Computed values

| crystal | space group | method | result |
|---|---|---|---|
| La2SiO5 | C2/c | HSE06 hybrid DFT | calculated minimum vertical gap between the valence and conduction bands 6.28 eV |
| CoAsO4 | P3121 | r2SCAN+U | V/N 14.4 Å³/atom |
| cementite-type Fe3B (101) | - | r2SCAN meta-GGA | E_surf 2.67 J m⁻² |
| Y6Mg5Si4 | Immm | r2SCAN meta-GGA | calculated Eg 0.00 eV |